Simulation summary

Formula & Symmetry & Functional & Remark & Result \\
\hline
MgHf3Rh4 & R-3m & r2SCAN & elastically unstable & density 12.1 g/cm³ \\
La₂YCo & No. 62 & r2SCAN & - & volume 28.9 Å³/atom \\
RbMgNpBr₆ & No. 163 & r²SCAN+U & - & volume 38.2 Å³/atom \\
Ta₆NbPt & No. 38 & r2SCAN & - & shear modulus 56.7 GPa; Young's modulus 156 GPa; Poisson ratio 0.38; density 16.3 g/cm³; hydrostatic bulk modulus 212 GPa; universal anisotropy index 0.08 \\
LiTlPb2Br6 & R3 & r²SCAN+rVV10 & - & electrons per atom (filled shells, Br 4p) 5.4; band centre from the valence band top (filled shells, Br 4p) -1.87 eV \\
NaAg2CuCl6 & P1 & r2SCAN & - & energy above hull 36 meV/atom; cohesive energy 2.76 eV/atom; density 3.71 g/cm³ \\
AlB2-type NbB₂ & - & r2SCAN & - & unscreened plasma energy of free electrons 8.66 eV; least unscreened plasma energy over polarisations 8.53 eV; lowest plasmon 23.51 eV; plasmonic quality −ε1/ε2 at 633 nm 0.66; sunlight absorbed by an opaque piece 25 %; daylight through a 10 nm film 23 % \\
Hf₅In₂Al & No. 139 & r2SCAN & - & absorption of a small sphere in water (400 to 700 nm) 14 μm²/μm³; absorption of a small sphere in water (700 to 1350 nm) 5.6 μm²/μm³ \\
C₈H₂₂Al₂F₂N₂O₈P₂ & No. 2 & r²SCAN+rVV10 shifted to the HSE06 gap & - & refractive index at long wavelengths 1.51; electronic permittivity 2.29; refractive index at 589 nm 1.52; birefringence at long wavelengths 0.007; birefringence at 589 nm 0.008; Abbe number 83 \\
C₄₂H₁₈F₈O₄ & No. 2 & r²SCAN+rVV10 & - & energy above hull 314 meV/atom; cohesive energy 5.60 eV/atom; density 1.71 g/cm³ \\
NaNp2Cl8 & P-1 & r²SCAN+rVV10 & - & site moments (Np) 3.23 μB \\
Pt₆CuSb & No. 123 & r2SCAN & - & states at Fermi level with spin-orbit coupling 0.73 per eV per atom \\
Sc₂IrPd & No. 123 & r2SCAN & - & permittivity at 633 nm (ε1) -2.8; permittivity at 633 nm (ε2) 12 \\
SnSiSe₃ & No. 14 & r²SCAN+rVV10 & - & mean Bader basin volume (Sn) 27.5 Å³; mean Bader basin volume (Si) 8.5 Å³; mean Bader basin volume (Se) 33.8 Å³ \\
LaAgGa6 & P4/mmm & r2SCAN & - & interband ε2 (3 eV) 21; interband ε2 (5 eV) 5.5 \\
Ag₂(PF₆)F₂ & No. 164 & r2SCAN & - & largest spin moment within a sphere 0.29 μB \\
Nb3SnC2 & P63/mmc & r2SCAN & - & bulk modulus 198 GPa \\
C₆H₄N₂O & No. 14 & r²SCAN+rVV10 & - & field gradient Vzz (O) 24.7 ×10²¹ V/m²; field gradient's asymmetry (O) 0.62; quadrupole coupling size (O) 15.3 MHz; highest NQR line (O) 4.31 MHz \\
Ta6WMo & I4/mmm & r2SCAN & - & elastic constant (C11) 301 GPa; elastic constant (C12) 197 GPa; elastic constant (C13) 174 GPa; elastic constant (C33) 301 GPa; elastic constant (C44) 49.6 GPa; elastic constant (C66) 60.8 GPa \\
La₃CuN & No. 62 & r2SCAN & - & states at the Fermi level 0.60 per eV per atom \\
Cu₁₀Si₃ & No. 176 & r2SCAN & - & interband ε2 (3 eV) 14; interband ε2 (5 eV) 6.8 \\
Ba₂AcNbO₆ & No. 148 & r2SCAN & - & electrons per atom (filled shells, Ba 5p) 5.9; band centre from the valence band top (filled shells, Ba 5p) -10.81 eV; electrons per atom (filled shells, Ac 6d) 1.3; band centre from the valence band top (filled shells, Ac 6d) -2.15 eV; electrons per atom (filled shells, Ac 5f) 0.6; band centre from the valence band top (filled shells, Ac 5f) -1.72 eV \\
CaBi₄Ti₄O₁₅ & No. 36 & r2SCAN & - & elastic constant (C44) 43.8 GPa; elastic constant (C55) 65.4 GPa; elastic constant (C66) 75.0 GPa \\
Ba₂Zn₅In₃ & No. 115 & r2SCAN & - & mean Bader charge (Ba) 1.22 e; mean Bader charge (Zn) -0.28 e; mean Bader charge (In) -0.35 e \\
Fr₂Zn₃I₈ & No. 8 & r²SCAN+rVV10 & - & electrons per atom (filled shells, Zn 3d) 10; band centre from the valence band top (filled shells, Zn 3d) -6.25 eV; electrons per atom (filled shells, I 5p) 5.6; band centre from the valence band top (filled shells, I 5p) -1.47 eV \\
TaAsO₄ & No. 7 & r2SCAN & - & field gradient Vzz (Ta) -17.9 ×10²¹ V/m²; field gradient's asymmetry (Ta) 0.43; quadrupole coupling size (Ta) 1374 MHz; highest NQR line (Ta) 289 MHz; field gradient Vzz (As) -24.1 ×10²¹ V/m²; field gradient's asymmetry (As) 0.07 \\
NiRhVS₄ & No. 74 & r2SCAN & - & mean Bader basin volume (Ni) 12.7 Å³; mean Bader basin volume (Rh) 13.9 Å³; mean Bader basin volume (V) 9.2 Å³; mean Bader basin volume (S) 20.0 Å³ \\
CuHg₂GaSe₄ & No. 82 & r²SCAN+rVV10 & - & colour CIELAB (L*) 63; colour CIELAB (a*) 2; colour CIELAB (b*) 6; colour CIELAB (C*) 6 \\
SrScAu2 & Fm-3m & r2SCAN & elastically unstable & elastic constant (C11) 102 GPa; elastic constant (C12) 55.1 GPa; elastic constant (C44) -8.4 GPa \\
YCoAl2 & Cmcm & r2SCAN & - & absorption of a small sphere in water (400 to 700 nm) 16 μm²/μm³; absorption of a small sphere in water (700 to 1350 nm) 6.1 μm²/μm³ \\
AgZrTeO₆ & No. 15 & HSE06 & - & calculated band gap 1.95 eV \\
PbCdMnF₆ & No. 163 & r²SCAN+U & - & mean Bader charge (Pb) 1.65 e; mean Bader charge (Cd) 1.49 e; mean Bader charge (Mn) 1.65 e; mean Bader charge (F) -0.80 e \\